Compound & Space group & Case & Method & Remark & Change in the fault energy per 1% of sites (estimated for a dilute random solution) [mJ/m²] \\
\hline
silver & Fm$\bar{3}$m, no. 225 & Cd_Ag at the (111) CTB & r2SCAN (VASP) & this method missed its lab check & -0.5 \\